clean TiN (100) facet, reaction [C4H7O]* + RuCp2 → C5H5* + [C4H7O]Ru(C5H5)* (RuCp2 = bis(cyclopentadienyl)ruthenium) at a full inhibitor layer of butanal (bound by butanal → C4H7O* + ½ H2; 5.6 per nm²), 1.78 nm² cell, gas at 10 Pa
functional: transition-state theory on optB88-vdW//r2SCAN+rVV10
remark: not checked against measurements; from a constrained structure, not a true saddle; with estimated vibrations
log10 of the rate constant from the adsorbed state in s⁻¹ at 250 °C: -41.5

zinc-blende InP, nickel at an interstitial site (Ni_i), neutral
functional: PBEsol
nearest-neighbor Ni–P distance (3 P atoms): 2.33 angstrom
Ni–P stretching force constant for the 3 nearest P neighbors: 1.9 eV/Å²
nearest-neighbor Ni–In distance (3 In atoms): 2.66 angstrom
Ni–In stretching force constant for the 3 nearest In neighbors: 2.2 eV/Å²

wurtzite GaN with Sc on 25% of the cation sites, stress-free, one quasi-random Ga36Sc12N48 cell
functional: LDA
remark: not checked against measurements
clamped static relative permittivity perpendicular to the c axis: 10.66
ε33^S (static): 12.82

bare α-Al2O3(0001), C atom (in C2H5; bonded to 2 H and C, and to Al of the surface) of reacted GaEt3 (split into C4H10Ga (on Al and O) and C2H5 (on Al)), coverage 0.73 per nm²
functional: HSE06 ΔSCF on r2SCAN+rVV10 geometries
remark: not checked against measurements; other products may be lower
core-level C 1s binding-energy shift (relative to C bonded to 2 H, C and Ga in gaseous GaEt3): -1.42 eV

interstitial H at the metastable form of the coincidence interface of Si-terminated NiSi2(111) with N-terminated TiN(111), one solute atom per 0.88 nm², matched at 7:12 surface cells, rotated by 10.9°, TiN strained by -2.8% and -2.8%
functional: r2SCAN
remark: not checked against measurements; an idealized interface, with no sites tried inside the TiN; the clean interface may be only metastable; the conductor would break within itself first; the fracture surfaces are metastable
free-surface segregation energy from an interstitial site in bulk NiSi2 (negative if bound), solute on the TiN fracture surface: -3.21 eV

gaseous Ru(CO)3, name: tricarbonylruthenium
functional: ωB97M-V//ωB97X-D3(BJ)
cation relaxation energy (E_relaxed − E_neutral geometry): -0.78 eV
negative-ion energy change on relaxing from the neutral's geometry: -0.21 eV

amorphous indium gallium zinc oxide with an atomic ratio of In:Ga:Zn = 2:1:1, Ga atom (bonded to 5 O; 3.13 Å from the defect) at interstitial H (charge -1; as a hydroxyl; nearest metals Ga at 2.4 Å, Ga at 2.7 Å, In at 2.7 Å, Ga at 2.8 Å and Ga at 3.1 Å)
functional: LAK on r2SCAN geometries
remark: such values missed their lab check; a learned potential made the glass; the structure isn't a minimum in HSE06; it may ionize in a larger cell; metals trap two of the electrons, and in HSE06 such forms are almost never as stable as charge +1; the sign means little, as η is near 1
quadrupole interaction constant C_Q of the ⁷¹Ga nucleus: -12.9 MHz

the gas-phase dissociative ionization e⁻ + TiH3Cl → TiH3 + Cl⁺ + 2 e⁻
functional: PBE0-D3(BJ)//ωB97X-D3(BJ)
remark: not checked against measurements
thermodynamic energy threshold E_thr at 0 K: 17.37 eV